Relaxed structures from a DFT study of F on O's site next to Y on Zr's site in ZrO2 (P21/c)

They can include metastable forms and reference structures, such as a clean host or a free molecule. Learned potentials proposed many of the starting structures, and made any amorphous part.

A periodic cell (FO95YZr47), relaxed in r2SCAN:
144
Lattice="-4.2817 -10.4501 -5.2588 4.2817 -10.4501 5.2588 -11.1779 5.2251 5.2588" pbc="T T T"
Zr -3.375 -10.222 -3.73
O -4.963 -9.117 -2.732
O -4.482 -11.809 -2.487
O -4.482 -6.58 -2.521
O -2.634 -14.809 -1.807
O -7.789 -9.596 -1.82
O -2.629 -9.575 -1.814
O -2.64 -4.315 -1.818
Zr -6.051 -10.667 -1.526
Zr -6.083 -5.483 -1.541
Zr -3.81 -13.288 -1.082
Zr -8.979 -8.069 -1.105
Zr -3.822 -8.059 -1.103
O -2.072 -17.43 -0.827
O -7.229 -12.196 -0.835
O -2.095 -12.184 -0.812
O -12.398 -6.96 -0.814
O -7.24 -6.996 -0.829
O -2.098 -6.953 -0.817
O -5.394 -14.411 -0.112
O -0.249 -14.394 -0.113
O -10.553 -9.183 -0.115
O -5.4 -9.188 -0.114
O -0.238 -9.175 -0.12
O -10.535 -3.956 -0.113
O -5.424 -3.978 -0.124
O -0.266 -3.948 -0.107
O -0.161 -19.544 -0.045
O -4.915 -11.718 0.124
O -10.066 -6.497 0.116
O -4.918 -6.496 0.108
O -3.073 -13.934 0.83
O -8.222 -8.71 0.815
O -3.08 -8.703 0.816
O -13.315 -3.503 0.822
O -8.224 -3.47 0.828
O -3.073 -3.482 0.787
Zr -1.321 -18.073 1.096
Zr -6.489 -12.841 1.102
Zr -1.34 -12.839 1.093
Zr -11.646 -7.617 1.103
Zr -6.489 -7.622 1.102
Zr -1.341 -7.619 1.1
Zr -11.625 -2.389 1.115
Zr -6.504 -2.38 1.112
Zr -1.302 -2.442 1.178
Zr -4.264 -15.459 1.531
Zr 0.909 -15.447 1.519
Zr -9.405 -10.228 1.531
Zr -4.253 -10.232 1.528
Zr 0.898 -10.23 1.521
Zr -9.403 -5.007 1.525
Zr -4.246 -5.011 1.526
Zr 0.918 -5.017 1.525
Zr -4.242 0.215 1.518
O -2.532 -16.549 1.804
O -7.672 -11.323 1.81
O -2.523 -11.318 1.807
O -12.833 -6.106 1.82
O -7.664 -6.086 1.791
O -2.519 -6.094 1.815
O -7.674 -0.857 1.806
O -2.5 -0.881 1.765
O -0.705 -14.354 2.516
O -5.829 -14.324 2.517
O -10.982 -9.096 2.517
O -5.83 -9.102 2.513
O -0.742 -9.105 2.496
O -10.972 -3.879 2.52
O -5.819 -3.877 2.502
O -0.673 -3.888 2.53
O -5.828 1.342 2.514
O -5.347 -11.792 2.749
O -0.206 -11.829 2.743
O -10.499 -6.563 2.741
O -5.34 -6.57 2.732
O -0.196 -6.568 2.745
O -5.35 -1.341 2.739
O -5.344 -17.025 2.752
O -10.493 -11.764 2.75
O -10.501 -1.34 2.753
O -8.65 -9.576 3.438
O 1.524 -9.59 3.433
O -8.651 -4.355 3.447
O -3.495 -4.351 3.438
O -8.662 0.878 3.449
O -8.646 -14.805 3.451
O -3.517 -14.819 3.459
O -3.515 -9.591 3.457
Zr -6.922 -15.892 3.738
Zr -12.072 -10.667 3.739
Zr -6.915 -10.66 3.731
Zr -1.772 -10.66 3.724
Zr -1.776 -5.457 3.743
Zr -12.074 -5.443 3.73
Zr -6.919 -5.443 3.722
Zr -12.084 -0.215 3.733
Zr -6.927 -0.212 3.729
Zr 0.337 -13.353 4.141
Zr -4.685 -2.83 4.147
Zr -9.85 2.404 4.149
Zr -9.804 -13.255 4.164
Zr -4.686 -13.278 4.158
Zr -9.835 -8.055 4.152
Zr -4.691 -8.054 4.154
Zr 0.453 -8.058 4.152
Zr -9.835 -2.834 4.158
F 2.142 -12.255 4.425
O -2.942 -12.203 4.435
O -8.095 -6.977 4.41
O -2.954 -6.975 4.436
O -8.105 -1.737 4.431
O -8.091 -12.173 4.454
O -6.259 -9.181 5.142
O -6.257 -3.953 5.126
O -1.115 -9.19 5.151
O -5.777 -6.483 5.344
O -10.925 -11.687 5.371
O -5.769 -11.712 5.379
O -0.617 -11.736 5.365
O -10.95 -6.493 5.362
O -0.641 -6.492 5.382
O -10.937 -1.263 5.372
O -5.775 -1.264 5.368
O -10.978 3.913 5.422
O -9.082 -8.731 6.052
O -3.945 -8.698 6.082
O 1.223 -8.713 6.076
O -9.08 -3.484 6.08
O -3.927 -3.482 6.061
O -9.095 1.734 6.076
Zr -7.355 -7.604 6.352
Zr -2.208 -7.622 6.368
Zr -7.343 -2.381 6.351
Zr -5.132 -10.218 6.788
Zr -5.105 -5.01 6.772
O -8.591 -6.145 7.013
O -8.552 -11.327 7.083
O -3.363 -6.078 7.059
O -8.537 -0.869 7.067
O -6.625 -3.815 7.739
O -6.721 -9.114 7.779
O -6.142 -6.609 7.943
Y -7.744 -5.346 8.965

A periodic cell (FO95YZr47, charge +1, net moment 1 μB), relaxed in HSEsol:
144
Lattice="-4.2413 -10.3586 -5.1965 4.2413 -10.3586 5.1965 -11.0873 5.1793 5.1965" pbc="T T T"
Zr -3.351 -10.135 -3.679
O -4.921 -9.021 -2.691
O -4.441 -11.701 -2.47
O -4.43 -6.499 -2.509
O -2.608 -14.69 -1.781
O -7.729 -9.518 -1.792
O -2.627 -9.509 -1.778
O -2.635 -4.302 -1.775
Zr -5.999 -10.569 -1.513
Zr -6.038 -5.429 -1.52
Zr -3.779 -13.17 -1.071
Zr -8.906 -7.997 -1.084
Zr -3.798 -7.981 -1.088
O -2.049 -17.285 -0.824
O -7.16 -12.093 -0.826
O -2.063 -12.102 -0.822
O -12.292 -6.912 -0.819
O -7.173 -6.949 -0.824
O -2.07 -6.903 -0.84
O -5.349 -14.284 -0.1
O -0.196 -14.266 -0.089
O -10.463 -9.105 -0.098
O -5.357 -9.107 -0.105
O -0.26 -9.076 -0.113
O -10.452 -3.918 -0.102
O -5.379 -3.94 -0.112
O -0.263 -3.916 -0.104
O -0.164 -19.385 -0.039
O -4.868 -11.614 0.109
O -9.989 -6.438 0.103
O -4.878 -6.435 0.09
O -3.05 -13.807 0.824
O -8.17 -8.617 0.835
O -3.071 -8.6 0.812
O -13.227 -3.436 0.839
O -8.165 -3.425 0.821
O -3.058 -3.431 0.785
Zr -1.318 -17.912 1.078
Zr -6.429 -12.724 1.086
Zr -1.338 -12.731 1.072
Zr -11.548 -7.554 1.082
Zr -6.435 -7.559 1.086
Zr -1.349 -7.526 1.074
Zr -11.527 -2.368 1.091
Zr -6.444 -2.369 1.097
Zr -1.294 -2.423 1.162
Zr -4.235 -15.329 1.517
Zr 0.875 -15.324 1.528
Zr -9.334 -10.14 1.53
Zr -4.221 -10.143 1.505
Zr 0.773 -10.1 1.49
Zr -9.324 -4.961 1.503
Zr -4.217 -4.963 1.507
Zr 0.908 -4.979 1.512
Zr -4.213 0.21 1.507
O -2.473 -0.861 1.737
O -2.508 -16.399 1.781
O -7.604 -11.199 1.79
O -2.489 -11.2 1.768
O -12.718 -6.034 1.781
O -7.589 -6.015 1.754
O -2.491 -6.008 1.776
O -7.596 -0.847 1.786
O -5.786 -14.2 2.496
O -0.71 -14.217 2.498
O -10.89 -9.009 2.501
O -5.782 -9.023 2.494
O -0.756 -9.009 2.47
O -0.663 -3.852 2.508
O -10.884 -3.846 2.498
O -5.77 -3.841 2.48
O -5.784 1.328 2.495
O -5.305 -16.88 2.71
O -10.41 -11.669 2.712
O -5.302 -11.69 2.7
O -0.21 -11.712 2.7
O -10.411 -6.504 2.697
O -5.291 -6.512 2.681
O -0.2 -6.509 2.702
O -10.421 -1.337 2.706
O -5.306 -1.331 2.704
O 1.509 -9.51 3.348
O -8.596 -14.697 3.425
O -3.502 -14.701 3.426
O -3.496 -9.525 3.42
O -8.585 -4.327 3.401
O -3.477 -4.322 3.408
O -8.593 0.851 3.422
O -8.608 -9.512 3.478
Zr -6.865 -15.751 3.688
Zr -11.965 -10.568 3.693
Zr -6.859 -10.573 3.68
Zr -1.771 -10.573 3.687
Zr -11.989 -5.388 3.668
Zr -6.854 -5.387 3.661
Zr -1.76 -5.4 3.697
Zr -11.981 -0.204 3.681
Zr -6.865 -0.213 3.694
Zr -4.656 -13.161 4.108
Zr 0.328 -13.229 4.098
Zr -9.728 -13.139 4.119
Zr -4.634 -7.98 4.088
Zr 0.447 -7.982 4.105
Zr -9.754 -7.936 4.098
Zr -9.757 -2.815 4.105
Zr -4.645 -2.8 4.104
Zr -9.766 2.381 4.108
O -7.988 -6.939 4.344
F 2.124 -12.156 4.362
O -8.008 -12.101 4.379
O -2.916 -12.108 4.374
O -2.913 -6.933 4.364
O -8.043 -1.739 4.383
O -6.207 -9.102 5.089
O -1.107 -9.113 5.095
O -6.203 -3.92 5.073
O -10.842 -11.586 5.304
O -5.723 -11.605 5.3
O -0.62 -11.634 5.296
O -10.878 -6.408 5.277
O -5.7 -6.417 5.261
O -0.637 -6.437 5.31
O -10.847 -1.254 5.298
O -5.738 -1.25 5.308
O -10.891 3.876 5.344
O -3.93 -8.609 6.015
O 1.209 -8.642 5.991
O -8.994 -3.53 5.999
O -3.906 -3.426 6.007
O -9.03 1.727 6.005
O -9.048 -8.459 6.112
Zr -7.177 -7.591 6.242
Zr -2.192 -7.561 6.289
Zr -7.288 -2.371 6.274
Zr -5.07 -10.152 6.716
Zr -5.057 -4.953 6.694
O -8.456 -11.143 6.94
O -8.625 -6.236 6.9
O -3.336 -6.016 6.966
O -8.472 -0.871 6.982
O -6.641 -9.037 7.692
O -6.592 -3.797 7.654
O -6.15 -6.539 7.816
Y -7.696 -5.293 8.885

A periodic cell (FO95YZr47), relaxed in HSEsol:
144
Lattice="-4.2413 -10.3586 -5.1965 4.2413 -10.3586 5.1965 -11.0873 5.1793 5.1965" pbc="T T T"
Zr -3.345 -10.135 -3.683
O -4.918 -9.036 -2.692
O -4.442 -11.705 -2.466
O -4.442 -6.522 -2.499
O -2.617 -14.69 -1.778
O -7.728 -9.522 -1.791
O -2.612 -9.5 -1.786
O -2.621 -4.286 -1.791
Zr -5.997 -10.572 -1.511
Zr -6.028 -5.432 -1.525
Zr -3.779 -13.17 -1.066
Zr -8.903 -7.996 -1.088
Zr -3.79 -7.986 -1.086
O -2.047 -17.29 -0.827
O -7.16 -12.099 -0.832
O -2.07 -12.088 -0.81
O -12.285 -6.91 -0.812
O -7.171 -6.945 -0.826
O -2.074 -6.902 -0.814
O -5.348 -14.286 -0.102
O -0.245 -14.27 -0.103
O -10.462 -9.104 -0.105
O -5.353 -9.108 -0.105
O -0.236 -9.096 -0.11
O -10.445 -3.922 -0.103
O -5.376 -3.943 -0.113
O -0.263 -3.916 -0.097
O -0.159 -19.376 -0.037
O -4.874 -11.614 0.114
O -9.981 -6.44 0.106
O -4.877 -6.438 0.099
O -3.054 -13.802 0.827
O -8.159 -8.622 0.813
O -3.061 -8.616 0.814
O -13.209 -3.464 0.818
O -8.162 -3.429 0.826
O -3.053 -3.441 0.784
Zr -1.311 -17.916 1.08
Zr -6.433 -12.73 1.086
Zr -1.329 -12.729 1.077
Zr -11.547 -7.552 1.087
Zr -6.434 -7.557 1.086
Zr -1.33 -7.552 1.083
Zr -11.525 -2.37 1.097
Zr -6.448 -2.361 1.096
Zr -1.291 -2.421 1.162
Zr -4.231 -15.326 1.517
Zr 0.897 -15.314 1.504
Zr -9.328 -10.14 1.516
Zr -4.219 -10.143 1.513
Zr 0.885 -10.142 1.506
Zr -9.326 -4.965 1.511
Zr -4.213 -4.969 1.512
Zr 0.906 -4.974 1.51
Zr -4.21 0.212 1.503
O -2.474 -0.863 1.737
O -2.505 -16.394 1.775
O -7.602 -11.213 1.781
O -2.496 -11.208 1.779
O -12.719 -6.043 1.791
O -7.594 -6.022 1.762
O -2.493 -6.029 1.786
O -7.604 -0.839 1.778
O -5.781 -14.198 2.496
O -0.701 -14.228 2.494
O -10.89 -9.015 2.496
O -5.781 -9.021 2.491
O -0.736 -9.023 2.475
O -0.668 -3.852 2.509
O -10.88 -3.844 2.498
O -5.771 -3.842 2.481
O -5.779 1.331 2.493
O -5.302 -16.877 2.711
O -10.407 -11.661 2.709
O -5.304 -11.689 2.707
O -0.207 -11.727 2.703
O -10.413 -6.506 2.7
O -5.298 -6.512 2.692
O -0.198 -6.511 2.704
O -10.415 -1.329 2.712
O -5.308 -1.329 2.698
O -8.581 -14.685 3.417
O -3.496 -14.699 3.425
O -8.586 -9.502 3.404
O -3.494 -9.518 3.423
O 1.496 -9.524 3.404
O -8.587 -4.327 3.413
O -3.475 -4.322 3.404
O -8.597 0.861 3.415
Zr -6.865 -15.751 3.689
Zr -11.972 -10.572 3.69
Zr -6.858 -10.565 3.683
Zr -1.759 -10.565 3.677
Zr -11.973 -5.394 3.682
Zr -6.862 -5.393 3.675
Zr -1.762 -5.407 3.696
Zr -11.983 -0.213 3.685
Zr -6.87 -0.209 3.682
Zr -4.651 -13.16 4.112
Zr 0.331 -13.233 4.096
Zr -9.727 -13.139 4.117
Zr -9.757 -7.983 4.107
Zr -4.655 -7.983 4.108
Zr 0.444 -7.986 4.105
Zr -9.756 -2.807 4.113
Zr -4.65 -2.803 4.102
Zr -9.771 2.385 4.104
O -8.023 -6.928 4.349
F 2.128 -12.16 4.367
O -8.019 -12.077 4.394
O -2.913 -12.107 4.375
O -2.926 -6.924 4.377
O -8.033 -1.733 4.371
O -6.209 -9.101 5.089
O -1.11 -9.11 5.098
O -6.207 -3.92 5.073
O -10.838 -11.586 5.299
O -5.725 -11.609 5.306
O -0.617 -11.632 5.294
O -10.863 -6.436 5.291
O -5.732 -6.426 5.273
O -0.641 -6.435 5.31
O -10.85 -1.252 5.3
O -5.731 -1.252 5.295
O -10.89 3.876 5.351
O -9.015 -8.645 5.987
O -3.922 -8.612 6.017
O 1.2 -8.625 6.012
O -9.015 -3.443 6.017
O -3.905 -3.441 5.996
O -9.029 1.729 6.011
Zr -2.193 -7.557 6.289
Zr -7.295 -7.539 6.273
Zr -7.285 -2.362 6.273
Zr -5.095 -10.13 6.712
Zr -5.069 -4.967 6.696
O -8.519 -6.081 6.921
O -8.48 -11.218 6.993
O -3.334 -6.014 6.968
O -8.464 -0.85 6.975
O -6.668 -9.032 7.695
O -6.572 -3.779 7.655
O -6.099 -6.55 7.842
Y -7.688 -5.298 8.856

A periodic cell (FO95YZr47, charge -1, net moment 1 μB), relaxed in HSEsol:
144
Lattice="-4.2413 -10.3586 -5.1965 4.2413 -10.3586 5.1965 -11.0873 5.1793 5.1965" pbc="T T T"
Zr -3.349 -10.137 -3.683
O -4.922 -9.037 -2.691
O -4.447 -11.707 -2.468
O -4.414 -6.527 -2.509
O -2.618 -14.691 -1.781
O -7.728 -9.524 -1.79
O -2.616 -9.509 -1.788
O -2.569 -4.293 -1.84
Zr -6 -10.575 -1.511
Zr -5.97 -5.4 -1.51
Zr -3.78 -13.172 -1.066
Zr -8.884 -7.987 -1.089
Zr -3.791 -7.987 -1.087
O -2.049 -17.29 -0.829
O -7.162 -12.103 -0.832
O -2.071 -12.089 -0.812
O -12.287 -6.911 -0.814
O -7.16 -6.941 -0.822
O -2.068 -6.915 -0.82
O -5.348 -14.286 -0.103
O -0.239 -14.271 -0.114
O -10.458 -9.101 -0.108
O -5.355 -9.118 -0.105
O -0.239 -9.104 -0.11
O -10.456 -3.927 -0.108
O -0.263 -3.92 -0.096
O -0.166 -19.383 -0.035
O -5.526 -3.918 -0.031
O -4.874 -11.62 0.112
O -4.87 -6.471 0.11
O -9.981 -6.437 0.104
O -3.052 -13.804 0.82
O -8.163 -8.621 0.815
O -3.057 -8.626 0.809
O -13.213 -3.466 0.817
O -8.201 -3.399 0.849
O -3.067 -3.446 0.797
Zr -1.314 -17.909 1.087
Zr -6.431 -12.736 1.086
Zr -1.321 -12.729 1.085
Zr -11.545 -7.553 1.081
Zr -6.438 -7.549 1.084
Zr -1.335 -7.549 1.082
Zr -11.519 -2.375 1.09
Zr -6.438 -2.358 1.102
Zr -1.301 -2.425 1.154
Zr -4.214 -15.325 1.528
Zr 0.909 -15.314 1.501
Zr 0.873 -10.154 1.511
Zr -9.329 -10.143 1.51
Zr -4.222 -10.145 1.514
Zr -9.326 -4.958 1.511
Zr -4.235 -4.969 1.497
Zr 0.9 -4.975 1.507
Zr -4.218 0.213 1.497
O -2.479 -0.864 1.733
O -2.499 -16.398 1.781
O -7.602 -11.213 1.773
O -2.512 -11.219 1.782
O -12.721 -6.045 1.786
O -7.601 -6.016 1.77
O -2.501 -6.035 1.785
O -7.613 -0.824 1.792
O -5.785 -14.203 2.494
O -0.716 -14.237 2.464
O -10.892 -9.019 2.488
O -5.785 -9.024 2.489
O -0.739 -9.018 2.474
O -0.672 -3.853 2.507
O -10.887 -3.848 2.499
O -5.782 -3.841 2.519
O -5.779 1.334 2.491
O -5.302 -16.875 2.71
O -10.41 -11.665 2.706
O -5.309 -11.694 2.706
O -0.221 -11.727 2.691
O -10.417 -6.51 2.694
O -5.307 -6.514 2.696
O -0.2 -6.507 2.704
O -10.408 -1.336 2.706
O -5.305 -1.328 2.706
O -8.587 -14.69 3.419
O -3.486 -14.678 3.42
O -8.589 -9.51 3.4
O -3.494 -9.511 3.419
O 1.487 -9.529 3.41
O -8.599 -4.335 3.427
O -3.476 -4.321 3.404
O -8.599 0.862 3.425
Zr -6.864 -15.752 3.687
Zr -11.972 -10.573 3.689
Zr -6.859 -10.569 3.68
Zr -1.753 -10.577 3.677
Zr -11.975 -5.398 3.68
Zr -6.864 -5.39 3.68
Zr -1.77 -5.405 3.693
Zr -11.99 -0.21 3.668
Zr -6.872 -0.208 3.682
Zr 0.303 -13.295 4.131
Zr -4.644 -13.165 4.116
Zr -9.735 -13.143 4.12
Zr -9.756 -7.985 4.099
Zr -4.657 -7.986 4.105
Zr 0.439 -7.984 4.105
Zr -9.763 -2.807 4.116
Zr -4.654 -2.809 4.107
Zr -9.776 2.382 4.105
O -8.021 -6.934 4.344
F 2.141 -12.197 4.36
O -8.019 -12.089 4.38
O -2.93 -12.086 4.386
O -2.931 -6.92 4.379
O -8.036 -1.737 4.375
O -6.211 -9.099 5.082
O -1.115 -9.099 5.094
O -6.215 -3.922 5.092
O -10.839 -11.591 5.292
O -5.735 -11.6 5.301
O -0.627 -11.608 5.296
O -10.856 -6.441 5.282
O -5.735 -6.424 5.278
O -0.641 -6.432 5.311
O -10.848 -1.257 5.304
O -5.737 -1.254 5.298
O -10.89 3.874 5.353
O -9.009 -8.644 5.97
O -3.924 -8.608 6.016
O 1.196 -8.624 6.011
O -9.025 -3.441 6.026
O -3.907 -3.444 6.001
O -9.029 1.729 6.013
Zr -2.192 -7.555 6.287
Zr -7.298 -7.54 6.271
Zr -7.293 -2.366 6.277
Zr -5.094 -10.133 6.711
Zr -5.076 -4.969 6.704
O -8.518 -6.076 6.914
O -8.464 -11.224 6.965
O -3.339 -6.017 6.969
O -8.466 -0.848 6.974
O -6.655 -9.028 7.687
O -6.582 -3.783 7.666
O -6.105 -6.549 7.848
Y -7.704 -5.311 8.864
